At the rVV10 level, titanium diselenide (TiSe₂) (P2₁/c, monoclinic) (remark: doubtful: it includes the strain energy of another functional's geometry) shows a ΔEf of -0.90 eV/atom.
According to LDA, Zn₇S₄Se₃ (R3m, rhombohedral) has a ΔEf of -0.82 eV/atom.